Simulation summary

B2Bi24O39 (P1, No. 1) was studied in r2SCANh, where its static dielectric constant equals 32.4.
K2Fe2O(BO3)2 (P321) was studied in r2SCAN+U, with HSE06's ε∞, where its static dielectric constant equals 7.8.